DFT results

Calculations on tetragonal CsSrCl₃ (100) (11.6 Å slab) with GGA-PBEsol yield an ionization potential of 6.79 eV. With GGA-PBEsol, we obtain for Mn₃B₂ (101) in P4/mbm, no. 127 (6.4 Å slab) a magnetic moment of 0.81 μB/atom.